K3ScV2O8 [P-3m1] by HSE06 -> calculated widest gap near the Fermi level 4.820 eV, calculated gap between filled and empty levels 4.820 eV
In7GaSe4S4 [P1], neutral In vacancy (site 2 of 7), 32-atom cell by OFR2 -> calculated widest gap near the Fermi level 0.586 eV, calculated gap between filled and empty levels 0.000 eV